1. a-SiBCN containing 8 at.% H (Si28B24N54C8H10 cell), one N2 molecule, lowest-energy site in one cell, centered 3.14 Å from the nearest atom of the pristine glass, shortest contact N–H 2.78 Å: rev-vdW-DF2 on r2SCAN+rVV10 geometries (remark: not checked against measurements; the glass is a bond-switching model; for the intact gas, which may also react with the glass) solution energy (from the free gas, negative if bound) -0.36 eV
2. interstitially incorporated Mo in amorphous Ti42C17N41, initially placed in the largest voids and relaxed, averaged over sites: PBEsol on r2SCAN geometries (remark: not checked against measurements; a learned potential made the glass) solution energy (against bulk Mo) 0.09 eV
3. zirconium diboride (ZrB2) (P6/mmm, #191), one H atom captured by the Zr monovacancy, H neighboring 1 B, incl. Zr vacancy formation, μ_H from H2(g), μ_Zr from pure Zr: r2SCAN+rVV10 on rescaled r2SCAN geometries (remark: not checked against measurements) solution energy (without zero-point energy) 5.61 eV, solution energy (with zero-point energy from r2SCAN) 5.70 eV
4. copper dialuminide (CuAl2) (I4/mcm, #140), Li substituting for Al: RPBE on r2SCAN geometries (remark: not checked against measurements) solution energy (against bulk Li and bulk Al) 0.08 eV
5. interstitial Mg impurity in hydrogenated silicon carbonitride dielectric (amorphous SiCN:H, [H] = 39 at.%), total charge +2, E_F halfway between the band edges, sample mean over cells with the metal at each cell's lowest-energy site: r2SCAN+rVV10 on r2SCAN geometries (remark: not checked against measurements; the glass is a bond-switching model; the glass settled further in some cells) solution energy (against bulk Mg) 1.38 eV, solution energy (against a free Mg atom) -0.43 eV
6. amorphous Al2SiO5 network, one Ar atom, lowest-energy site in one cell, centered 2.56 Å from the nearest atom of the pristine glass, shortest contact Ar–O 2.73 Å: r2SCAN+rVV10 (remark: not checked against measurements; a learned potential made the glass) solution energy (from the free gas, negative if bound) 0.12 eV, zero-point correction to the solution energy 0.02 eV
7. titanium trialuminide (TiAl3) (I4/mmm, #139), one N atom captured by the Ti monovacancy, 4 Al and 1 Ti around N, counting Ti vacancy formation relative to pure Ti, N supplied by NH3 with loss of H2: r2SCAN+rVV10 on rescaled r2SCAN geometries (remark: not checked against measurements) solution energy (without zero-point energy) 2.60 eV, solution energy (with zero-point energy from r2SCAN) 2.16 eV
8. low-density non-crystalline SiO2, one H2O molecule, lowest-energy site in one cell, centered 2.69 Å from the nearest atom of the pristine glass, shortest contact H–O 2.11 Å: r2SCAN+rVV10 (remark: not checked against measurements; the glass is a bond-switching model) solution energy (from the free gas, negative if bound) -0.48 eV, zero-point correction to the solution energy 0.08 eV
9. ruthenium aluminide (RuAl) (Pm-3m, #221), interstitial C, minimum-energy position, 2 Al and 4 Ru around C, diamond as the C reservoir: PBEsol on rescaled r2SCAN geometries (remark: not checked against measurements) solution energy (without zero-point energy) 1.22 eV
10. tantalum metal (Ta) (Im-3m, #229), interstitial H, H absorbed from H2 gas into its preferred site, coordinated to 4 Ta: DFT-r2SCAN solution energy (without zero-point energy) -0.48 eV, solution energy (with zero-point energy) -0.38 eV
11. interstitial Y impurity in hydrogenated silicon carbonitride dielectric (amorphous SiCN:H, [H] = 39 at.%), q = 0, average of the lowest-energy sites of the cells: r2SCAN+rVV10 on r2SCAN geometries (remark: not checked against measurements; the glass is a bond-switching model; the glass settled further in some cells) solution energy (against bulk Y) -0.25 eV, solution energy (against a free Y atom) -4.58 eV
12. Ir-Al compound IrAl (Pm-3m, #221), interstitial P, energetically preferred site, P with 2 Al and 4 Ir neighbors, referenced to P2 gas: r2SCAN+rVV10 on rescaled r2SCAN geometries (remark: not checked against measurements; the real crystal is probably full of vacancies, unlike this ideal one; the small cell strains the interstitial, raising its energy) solution energy (without zero-point energy) 5.91 eV, solution energy (with zero-point energy from r2SCAN) 5.97 eV
13. single Ga impurity atom in fluorosilicate glass (FSG) (SiOF) with 7% F, total charge +3, E_F halfway between the band edges, sample mean over cells with the metal at each cell's lowest-energy site: PBEsol on r2SCAN geometries (remark: not checked against measurements; the glass is a bond-switching model) solution energy (against bulk Ga) 7.35 eV, solution energy (against a free Ga atom) 4.29 eV
14. WSi2 (I4/mmm), Li on W's site: DFT-r2SCAN (remark: not checked against measurements; may not be converged with the cell's size) solution energy (against bulk Li and bulk W) 2.34 eV
15. amorphous hydrogenated silicon carbide (a-SiC:H) containing 42 at.% hydrogen (Si40C44H60 model), one Cl2 molecule, lowest-energy site in one cell, centered 2.67 Å from the nearest atom of the pristine glass, shortest contact Cl–H 2.07 Å: PBE0-D3(BJ) on r2SCAN+rVV10 geometries (remark: not checked against measurements; the glass is a bond-switching model; for the intact gas, which may also react with the glass) solution energy (from the free gas, negative if bound) -0.45 eV
16. amorphous HfSiO4 network, one triplet O2 molecule, lowest-energy site in one cell, centered 2.65 Å from the nearest atom of the pristine glass, shortest O–O contact 2.74 Å: r2SCAN+rVV10 (remark: not checked against measurements; a learned potential made the glass; the search can miss sites where the gas takes an electron or reacts) solution energy (from the free gas, negative if bound) -0.17 eV, zero-point correction to the solution energy 0.04 eV
17. an extra Ag atom in amorphous Na2Si2O5, charge 0, mean over cells' lowest sites: HSE06 on r2SCAN geometries (remark: not checked against measurements; a learned potential made the glass) solution energy (against a free Ag atom) 0.17 eV
18. TaN (P-6m2), Ag on N's site: optB86b-vdW on r2SCAN geometries (remark: not checked against measurements; may not be converged with the cell's size) solution energy (against bulk Ag and N2) 12.33 eV
19. hydrogen-free silicon oxycarbide glass with 9 atomic percent carbon (simulated as Si42C10O64), one He atom, lowest-energy site in one cell, centered 2.94 Å from the nearest atom of the pristine glass, shortest contact He–O 2.94 Å: PBE0-D3(BJ) on r2SCAN+rVV10 geometries (remark: not checked against measurements; the glass is a bond-switching model) solution energy (from the free gas, negative if bound) -0.05 eV
20. TiB2 (P6/mmm), Mo on Ti's site, rich limits set by the pure elements or spontaneous vacancies, ignoring other compounds: PBEsol on r2SCAN geometries (remark: not checked against measurements; may not be converged with the cell's size) solution energy (Ti-rich, Mo from bulk Mo) 1.81 eV, solution energy (B-rich, Mo from bulk Mo) -1.58 eV
21. nickel monoaluminide (NiAl) (Pm-3m, #221), one O atom captured by the Ni monovacancy, O neighboring 4 Al and 1 Ni, vacancy creation included, reference states: O2(g) for added O, elemental nickel for removed Ni: PBEsol on rescaled r2SCAN geometries (remark: not checked against measurements) solution energy (without zero-point energy) -0.95 eV, solution energy (with zero-point energy from r2SCAN) -0.93 eV
22. interstitially incorporated W in amorphous Zr41Si11N48, initially placed in the largest voids and relaxed, averaged over sites: PBEsol on r2SCAN geometries (remark: not checked against measurements; a learned potential made the glass) solution energy (against bulk W) 1.11 eV
23. Mo2C (Pbcn), Cu on C's site, rich limits set by the pure elements or spontaneous vacancies, ignoring other compounds: DFT-r2SCAN (remark: not checked against measurements) solution energy (Mo-rich, Cu from bulk Cu) 4.03 eV, solution energy (C-rich, Cu from bulk Cu) 4.53 eV
24. OSG (SiCOH) with a Si-CH2-Si to Si-O-Si ratio of 1:3 (Si32C16O48H32 cell), one HF molecule, lowest-energy site in one cell, centered 2.26 Å from the nearest atom of the pristine glass, shortest contact H–O 1.65 Å: PBE0-D3(BJ) on r2SCAN+rVV10 geometries (remark: not checked against measurements; the glass is a bond-switching model) solution energy (from the free gas, negative if bound) -0.54 eV